Relaxed structures from a DFT study of Ni on Hf's site in HfSiO4 (I41/amd)

They can include metastable forms, forms that only their symmetry keeps from distorting, and reference structures, such as a clean host or a free molecule. Many lattices were held, and may come from another functional. Learned potentials proposed many of the starting structures, and made any amorphous part.

A supercell with the defect (29 Hf, 1 Ni, 120 O and 30 Si atoms, net moment 4 μB), relaxed in HSE06:
180
Lattice="9.8718 3.2906 8.9562 3.2906 -9.8718 -8.9562 -3.2906 9.8718 -8.9562" pbc="T T T"
O -0.024 0.439 -16.721
Si -0.016 1.645 -15.639
O 1.212 -1.633 -15.268
O 1.202 1.645 -14.573
Hf 3.285 1.646 -14.192
O 3.294 -0.43 -13.774
O 0.001 3.721 -13.096
Si 3.292 -1.644 -12.69
Hf -0.003 1.644 -12.675
O 2.078 -4.978 -12.271
O 2.079 1.641 -12.276
O 4.506 1.641 -12.28
O 4.505 -1.652 -11.607
O 2.08 -1.65 -11.607
Si 3.286 -5.019 -11.174
Si 3.294 1.636 -11.197
Hf 0.009 4.938 -11.2
O 0 0.429 -10.784
O 6.581 0.434 -10.782
O 0.002 2.86 -10.785
O 6.574 2.857 -10.784
O 3.292 -6.206 -10.06
O 3.287 -3.767 -10.121
O 3.293 0.42 -10.114
O 3.295 2.849 -10.112
Hf 3.291 -1.669 -9.708
Si 0 1.645 -9.709
Si 6.58 1.647 -9.699
Hf 3.304 4.931 -9.706
Ni 3.182 -8.22 -9.465
O 1.214 -1.654 -9.295
O 5.367 -1.65 -9.292
O 1.219 4.945 -9.301
O 5.376 4.933 -9.284
O -1.211 4.95 -9.299
O 5.373 -4.928 -8.623
O 1.213 1.643 -8.628
O 5.366 1.643 -8.616
O 7.789 1.648 -8.616
O -1.206 8.217 -8.622
Hf 3.29 -4.954 -8.233
Si 6.58 -1.645 -8.208
Hf 3.292 1.636 -8.215
Si 0.005 4.947 -8.219
Si 6.595 4.935 -8.203
O 3.269 -7.019 -7.763
O 3.287 -2.869 -7.811
O 3.291 -0.441 -7.8
O 3.282 3.716 -7.799
O 3.294 6.145 -7.794
O 6.583 -2.86 -7.128
O 6.577 -0.432 -7.125
O 0.004 3.729 -7.146
O 6.582 3.724 -7.115
O 6.577 6.147 -7.114
O 0.003 6.157 -7.132
Hf -0.008 1.647 -6.751
Hf 6.575 -4.941 -6.721
Si 3.289 -1.659 -6.723
Hf 6.584 1.648 -6.715
Si 3.283 4.928 -6.716
Hf -0.005 8.236 -6.726
O 2.073 -4.946 -6.304
O 4.502 -4.948 -6.31
O 2.066 1.625 -6.305
O 4.499 1.654 -6.3
O 8.656 1.653 -6.304
O 2.074 8.233 -6.306
O 4.502 8.228 -6.304
O 2.075 -1.653 -5.638
O 4.504 -1.662 -5.641
O 8.66 -1.643 -5.638
O 2.069 4.935 -5.633
O 4.49 4.916 -5.623
O 8.646 4.936 -5.608
Si 3.29 -4.942 -5.228
Hf 6.582 -1.651 -5.224
Si 3.281 1.617 -5.229
Si 9.873 1.647 -5.228
Hf 6.569 4.939 -5.214
Hf -0.007 4.952 -5.229
Si 3.287 8.231 -5.224
O -0.053 2.869 -4.863
O 6.592 -6.154 -4.818
O 6.589 -3.728 -4.813
O -0.028 0.437 -4.84
O 6.582 0.431 -4.808
O 6.578 2.86 -4.804
O -0.003 7.014 -4.813
O 6.574 7.019 -4.804
O 3.291 -3.727 -4.147
O 9.902 -3.724 -4.14
O 3.326 0.413 -4.145
O 9.878 0.432 -4.145
O 3.242 2.835 -4.134
O 9.873 2.857 -4.141
O 3.285 7.015 -4.143
O 3.291 9.443 -4.14
Si -0.069 1.664 -3.795
Si 6.602 -4.942 -3.73
Hf 3.292 -1.652 -3.734
Hf 9.876 -1.648 -3.731
Si 6.595 1.645 -3.729
Hf 3.278 4.947 -3.724
Si 6.581 8.237 -3.727
O 5.371 -1.651 -3.323
O 1.211 -1.586 -3.317
O 7.797 -1.647 -3.321
O 1.206 4.892 -3.314
O 5.36 4.938 -3.318
O 7.788 4.94 -3.308
O 1.347 1.809 -2.924
O 5.383 -4.943 -2.653
O 7.816 -4.94 -2.648
O 7.802 1.645 -2.644
O 5.385 1.653 -2.638
O 5.368 8.243 -2.645
O 7.796 8.239 -2.647
Hf 9.913 -4.936 -2.212
Si 6.583 -1.647 -2.239
Hf 3.354 1.639 -2.2
Hf 9.876 1.64 -2.241
Si 6.573 4.945 -2.232
Hf 3.291 8.233 -2.236
O 3.292 -2.858 -1.836
O 9.866 -2.858 -1.828
O 3.305 -0.436 -1.832
O 9.873 -0.434 -1.83
O 3.321 3.731 -1.834
O 3.287 6.154 -1.83
O 6.585 -2.86 -1.156
O 6.578 -0.43 -1.158
O 6.573 3.729 -1.151
O 6.573 6.164 -1.155
O 6.581 10.359 -1.164
Hf 6.583 8.255 -0.751
Si 3.294 -1.648 -0.749
Si 9.869 -1.647 -0.745
Hf 6.584 1.648 -0.731
Si 3.294 4.939 -0.747
O 2.031 1.643 -0.431
O 11.079 -4.934 -0.342
O 4.477 1.645 -0.323
O 8.657 1.641 -0.335
O 4.503 8.235 -0.334
O 4.507 -1.645 0.333
O 8.654 -1.645 0.336
O 11.076 -1.644 0.341
O 4.504 4.941 0.34
O 8.656 4.937 0.326
Hf 6.582 -1.649 0.747
Si 3.202 1.646 0.709
Si 9.873 1.639 0.745
Hf 6.575 4.947 0.747
Hf 6.584 11.54 0.723
O 6.578 9.453 1.146
O 6.578 0.434 1.155
O 6.581 2.86 1.156
O 6.585 7.025 1.154
O 3.237 0.437 1.807
O 9.869 0.43 1.831
O 3.234 2.855 1.806
O 9.871 2.856 1.819
Hf 9.872 -1.647 2.24
Si 6.576 1.647 2.239
Si 6.58 8.241 2.232
O 7.789 4.936 2.636
O 5.366 4.934 2.656
O 7.789 1.64 3.322
O 5.358 1.651 3.312
O 7.795 8.245 3.314
Hf 9.868 1.645 3.734
Si 6.585 4.936 3.732
O 9.873 -0.422 4.149
O 6.608 3.725 4.816
Hf 6.584 1.651 5.229
O 8.661 1.69 5.644
O 8.726 4.927 6.331
Si 9.873 1.736 6.735
O 9.895 2.932 7.84
